formula & symmetry & case & functional & remark & energy of formation [eV] \\
\hline
GeSi5N8 & R-3m & neutral Si-site vacancy (4-fold site), 28 atoms per supercell, pure elements as reference & MACE-MPA-0 (machine-learned potential) & - & 7.98 \\
GeSi3 & Amm2 & neutral Ge self-interstitial, 32-atom supercell at +0.75% equibiaxial strain parallel to (11-20), Ge-rich growth conditions & PBEsol & doubtful & 2.75 \\